Calculated properties

Crystal & Space group & Functional & Result \\
\hline
tetragonal FrNaBr$_{2}$ & P4/nmm, tetragonal & r2SCAN+rVV10 & minimum sodium–bromine bond distance d$_{min}$ 2.75 Å; minimum francium–bromine bond distance d$_{min}$ 3.60 Å \\
orthorhombic DyNiSi$_{2}$ & Cmcm, orthorhombic & r²SCAN & minimum nickel–silicon bond distance d$_{min}$ 2.25 Å; minimum dysprosium–silicon bond distance d$_{min}$ 3.00 Å \\
cubic Cs$_{2}$OsCl$_{6}$ & Fm$\bar{3}$m, cubic & r2SCAN+rVV10 & minimum osmium–chlorine bond distance d$_{min}$ 2.35 Å; minimum cesium–chlorine bond distance d$_{min}$ 3.58 Å \\
tetragonal ScCo$_{2}$P$_{2}$ & I4/mmm, tetragonal & r²SCAN & minimum cobalt–phosphorus bond distance d$_{min}$ 2.19 Å; minimum scandium–phosphorus bond distance d$_{min}$ 2.87 Å \\
hexagonal SrAlSi & P$\bar{6}$m2, hexagonal & r²SCAN & minimum aluminum–silicon bond distance d$_{min}$ 2.46 Å; minimum strontium–silicon bond distance d$_{min}$ 3.42 Å \\
tetragonal YTiCo$_{2}$ & P4/mmm, tetragonal & r²SCAN & minimum titanium–cobalt bond distance d$_{min}$ 2.58 Å; minimum yttrium–cobalt bond distance d$_{min}$ 2.95 Å \\
tetragonal Hf$_{8}$Pd$_{3}$Cu & P4/mmm, tetragonal & r²SCAN & minimum hafnium–copper bond distance d$_{min}$ 2.85 Å; minimum hafnium–palladium bond distance d$_{min}$ 2.87 Å \\
triclinic ordered Mg$_{0.5}$Zn$_{0.5}$Ga$_{2}$ & P$\bar{1}$, triclinic & r²SCAN & minimum zinc–gallium bond distance d$_{min}$ 2.52 Å; smallest gallium–gallium separation d$_{min}$ 2.57 Å; minimum magnesium–gallium bond distance d$_{min}$ 2.73 Å \\
ScTa2Ga4 & I4/mmm & r²SCAN & smallest gallium–gallium separation d$_{min}$ 2.62 Å; smallest tantalum–tantalum separation d$_{min}$ 2.75 Å; minimum scandium–gallium bond distance d$_{min}$ 2.81 Å \\
tetragonal Y$_{2}$Ga$_{2}$Sn & P4/mbm, tetragonal & r²SCAN & smallest gallium–gallium separation d$_{min}$ 2.49 Å; minimum gallium–tin bond distance d$_{min}$ 2.86 Å; minimum yttrium–gallium bond distance d$_{min}$ 3.02 Å \\
tetragonal LiPa$_{4}$O$_{10}$ & I4/m, tetragonal & r²SCAN & minimum protactinium–oxygen bond distance d$_{min}$ 2.27 Å; minimum lithium–oxygen bond distance d$_{min}$ 2.41 Å \\
monoclinic C$_{20}$H$_{10}$Br$_{2}$O$_{5}$ & Cc, monoclinic & r2SCAN+rVV10 & minimum carbon–hydrogen bond distance d$_{min}$ 1.07 Å; smallest carbon–carbon separation d$_{min}$ 1.36 Å; minimum carbon–oxygen bond distance d$_{min}$ 1.36 Å; minimum carbon–bromine bond distance d$_{min}$ 1.87 Å \\
monoclinic Bi(AsF$_{6}$)F$_{2}$ & P2$_{1}$/m, monoclinic & r2SCAN+rVV10 & minimum arsenic–fluorine bond distance d$_{min}$ 1.69 Å; minimum bismuth–fluorine bond distance d$_{min}$ 2.22 Å \\
BeBrF & P21/c & r2SCAN+rVV10 & minimum beryllium–fluorine bond distance d$_{min}$ 1.53 Å; minimum beryllium–bromine bond distance d$_{min}$ 2.20 Å \\
monoclinic Hg$_{2}$IrBr$_{8}$ & C2/m, monoclinic & r2SCAN+rVV10 & minimum iridium–bromine bond distance d$_{min}$ 2.46 Å; minimum mercury–bromine bond distance d$_{min}$ 2.72 Å \\
tetragonal Sc$_{2}$MgCo$_{5}$B$_{2}$ & P4/mbm, tetragonal & r²SCAN & minimum cobalt–boron bond distance d$_{min}$ 2.03 Å; minimum scandium–boron bond distance d$_{min}$ 2.55 Å; minimum magnesium–cobalt bond distance d$_{min}$ 2.59 Å \\